DFT results

compound; space group; system; functional; adsorption energy of F by r2SCAN [eV]
Ti₂AlN (0001); P6₃/mmc, No. 194; slab: large; r2SCAN; -3.10